First-principles data

| Formula | Symmetry | Functional | Enthalpy of formation [eV atom⁻¹] |
|---|---|---|---|
| IrAsTe | Pca2$_1$ | BEEF-vdW | -0.37 |